First-principles data

1. W₈Pr₄Si₈C₃ (P4/mmm, #123), (001)-oriented surface: DFT (r2SCAN) E_surf 1.6 J/m2
2. CuGaGeSiAs2P2 (P1), (1-11) surface: DFT (r2SCAN) (remark: may be polar) E_surf 1.0 J/m2
3. BiIrTe6 (R-3), (10-10) surface: DFT (r2SCAN) E_surf 0.2 J/m2
4. GeSiB₃₈As₃₈ (P1, #1), (011̄1̄)-oriented surface: DFT (r2SCAN) E_surf 1.7 J/m2
5. Ga₁₂Sc₇La₁₂SbO₄₈ (R3̄, #148), (112̄0)-oriented surface: DFT (r2SCAN) E_surf 1.2 J/m2
6. SnMgAg₂Te₄ (I4̄, #82), (103)-oriented surface: r2SCAN+rVV10 E_surf 0.5 J/m2
7. Al₄CuAs₃TeSe (Imm2, #44), (100)-oriented surface: DFT (r2SCAN) E_surf 0.7 J/m2
8. NbTi₄C₃N₂ (Immm, #71), (150)-oriented surface: DFT (r2SCAN) E_surf 1.6 J/m2
9. Ra3PbO (R-3), (01-12) surface: DFT (r2SCAN) E_surf 0.1 J/m2
10. α-Ta2C (P-3m1), (0001) surface: DFT (r2SCAN) E_surf 3.1 J/m2
11. NaLiMg₂AlP₃O₁₂ (Iba2, #45), (001)-oriented surface: DFT (r2SCAN) (remark: may be polar) E_surf 1.6 J/m2
12. Cs3AlBi2 (P21/c), (010) surface: r2SCAN+rVV10 (remark: perhaps lowered by a distortion) E_surf 0.3 J/m2
13. HfCu₂Te₃ (Cc, #9), (110)-oriented surface: DFT (r2SCAN) E_surf 0.1 J/m2
14. SnCd₂SiAs₄ (I4̄, #82), (211)-oriented surface: r2SCAN+rVV10 E_surf 0.8 J/m2
15. BiIn₄Te₂ (I4₁/amd, #141), (332)-oriented surface: r2SCAN+rVV10 E_surf 0.4 J/m2
16. Pd₆HfSc (Fm3̄m, #225), (111)-oriented surface: DFT (r2SCAN) E_surf 1.8 J/m2
17. Cs₂GeSi (I4̄c2, #120), (112)-oriented surface: DFT (r2SCAN) E_surf 0.2 J/m2
18. nitryl fluoride (Cmc2₁, #36), (310)-oriented surface: r2SCAN+rVV10 E_surf 0.1 J/m2
19. Sr₂Si₅N₈ (Cc, #9), (110)-oriented surface: DFT (r2SCAN) (remark: may be polar) E_surf 2.1 J/m2
20. Sn₂Hf₆O (Fm3̄m, #225), (331)-oriented surface: DFT (r2SCAN) E_surf 1.4 J/m2
21. Se₈S (P2/c, #13), (001)-oriented surface: r2SCAN+rVV10 E_surf 0.2 J/m2
22. OsRu₃Si₄ (Im3̄m, #229), (211)-oriented surface: DFT-PBEsol E_surf 2.3 J/m2
23. Ga₂SbAs (Pna2₁, #33), (100)-oriented surface: r2SCAN+rVV10 E_surf 0.7 J/m2
24. In₂GeTe₃ (Imm2, #44), (031)-oriented surface: DFT (r2SCAN) E_surf 0.2 J/m2